α-AlF₃(01-12) at its sixfold-coordinated site, reaction Al(NMe2)2* + F* + HNMe2(g) → Al(NMe2)3* + HF(g) at a top Al atom (originally bonded to 6 F), lateral cell area of 1.92 nm²
functional: ωB97M-V//r²SCAN+rVV10
remark: not checked against measurements; a state may be metastable
ΔE_uptake of the ligand: 1.16 eV

β-ZrF₄ (-111) facet, reaction ZrBr3* + F* + HBr(g) → ZrBr4* + HF(g) at a top Zr atom (originally bonded to 6 F), lateral cell area of 1.80 nm²
functional: rev-vdW-DF2//r²SCAN+rVV10
remark: not checked against measurements; a state may be metastable
ΔE_uptake of the ligand: 0.94 eV